{"formula": "AuAlSeS", "sg": "P1̄, #2", "xc": "PBEsol", "bulk elastic modulus [GPa]": 74}
{"formula": "Ca₄BiTe₂I", "sg": "I4/mmm, #139", "xc": "PET-OMat-S (machine-learned potential)", "bulk elastic modulus [GPa]": 29}
{"formula": "LiInO2", "sg": "P3m1", "xc": "PET-OMAD-S (machine-learned potential)", "minimum optical phonon frequency ω_min at the Γ point (imaginary modes negative) [cm^-1]": 198.4, "isotropic average of the lattice thermal conductivity tensor at 300 K [W/m-K]": 7.772, "κL perpendicular to c at 300 K [W/m-K]": 8.026, "c-axis κ_lat at 300 K [W/m-K]": 7.263, "mean phonon thermal conductivity κph at 300 K, excluding phonon-isotope scattering [W/m-K]": 7.792}
{"formula": "BaWF₆", "sg": "Fm3̄m, #225", "case": "+2% uniaxial strain along [001]", "xc": "r2SCAN", "remark": "without LO-TO splitting", "highest-frequency Γ mode without LO–TO splitting [cm^-1]": 625}